YAlN2 in P3m1 by DFT (PBEsol) -> average high-frequency dielectric constant 6.255
hexagonal LaTeF in P63mc by DFT (PBEsol) -> average high-frequency dielectric constant 6.549, zero-frequency electronic refractive index (directional average) 2.559
hexagonal La2O3 in P-3m1 by DFT (PBE) -> average high-frequency dielectric constant 4.754 [experiment: electronic permittivity = 4 (refractive index squared)]
tetragonal ZnSrF4 in P4/mmm by DFT (PBEsol) -> average high-frequency dielectric constant 2.612
orthorhombic ordered Hf0.5Ti0.5O2 in Cmmm, superlattice period 1 + 1 by DFT (PBEsol) -> average high-frequency dielectric constant 6.222, zero-frequency electronic refractive index (directional average) 2.494 [experiment: Hf0.5Ti0.5O2 (orthorhombic, Pbcn): refractive index = 2.2 (film, at 550 nm, annealed, XPS Hf:Ti 0.38:0.62)]
tetragonal PbCdCs2Br6 in P4/mmm, superlattice period 1 + 1 by DFT (PBEsol) -> average high-frequency dielectric constant 4.279, zero-frequency electronic refractive index (directional average) 2.069
anatase TiO2 in I41/amd by DFT (LDA) -> average high-frequency dielectric constant 6.749, zero-frequency electronic refractive index (directional average) 2.598, extraordinary minus ordinary refractive index -0.118 [experiment: electronic permittivity = 6.25 (anatase, at 600 nm), refractive index = 2.554 (anatase, at 589 nm), size of the birefringence = 0.073 (anatase, at 589 nm, uniaxial negative)]
orthorhombic TiGeO4 in Pmma, superlattice period 2 + 2 by DFT (PBEsol) -> average high-frequency dielectric constant 5.318, zero-frequency electronic refractive index (directional average) 2.306
rhombohedral CaBaNCl in R3m by DFT (PBE) -> average high-frequency dielectric constant 5.120, zero-frequency electronic refractive index (directional average) 2.263